GGA-PBEsol predicts that MgPb2SnTe4 [C2/m, No. 12] has a mean distance from the Te site to its 6 nearest neighbours of 3.143 Å.